Calculated properties

Task: estimate the RPBE result for W diffusion along the Σ5 (001) twist grain boundary in fcc Rh (remark: the same calculation in r2SCAN missed its lab check).
Answer: segregation energy from the energetically most favorable site in bulk rhodium (negative if exothermic) -0.15 eV

Task: estimate the RPBE ΔSCF on r2SCAN+rVV10 geometries result for a surface Co atom (bonded to 9 Co, and to Cl of the adsorbate; 0.2 Å above the adsorbate-free surface's top heavy atom; one of 3 alike) beside intact adsorbed AlCl3 on clean Co(0001) (adsorption density 1.19 nm⁻²) (remark: its lab check passed, but had no case like this; its calibration, in a metal, may not carry over; at best metastable, as a reacted form is lower; about the mean of a spin-split line).
Answer: Co 2p3/2 core-level binding energy (CLBE, Fermi-level reference, aligned to one measured peak) 778.09 eV

Q: What does r2SCAN+rVV10 give for rutile TiO2 with 1 Bi for Ti and 1 Ta for Ti in 16 formula units (lowest arrangement found, stress-free, space group P1) (remark: not checked against measurements; the rutile cell can't hold a distortion that may lower it)?
A: The largest O displacement magnitude u_max from ideal positions is 0.31 Å.

Task: estimate the DFT-PBEsol result for the band of the antisymmetric Si-C stretch of CH3 bonded to Si (mixed with the rock of CH3 bonded to Si; skeletal bend at Si bonded to two C and two O; one mode per cell) at the reacting site after the step O-H* + SiMe3(OMe) → O-SiMe2(OMe)* + CH4 on Q³ α-cristobalite SiO2(101) surface (4.9 SiOH nm⁻²) (1.6 nm² supercell) (remark: such values missed their lab check in r2SCAN+rVV10; the product may have lower forms).
Answer: harmonic normal-mode frequency 796 cm^-1